tin-doped InSb (F-43m) with a dopant concentration of 9.0×10²⁰ atoms/cm³ (6.25% of the indium replaced) (ordered neutral dopants, r2SCAN+rVV10 lattice parameters of the pristine host, spin-orbit coupling neglected) was studied in TASK on r²SCAN geometries (remark: not checked against measurements), where its retained spectral weight (unfolded band, Fermi surface) equals 57 %, its fraction of the band's weight on tin at the Fermi surface equals 13 % and its site-projected band weight at the Fermi surface (replaced atom, before doping) equals 3.0 %.